Computed values

Task: estimate the ωB97X-D3(BJ) result for the Ta(CH3O)5 + O → Ta(CH3O)4(HCHO) + OH abstraction transition state in the gas phase (on the triplet potential energy surface).
Answer: α minus β electron population on the first reactant's atoms 0.94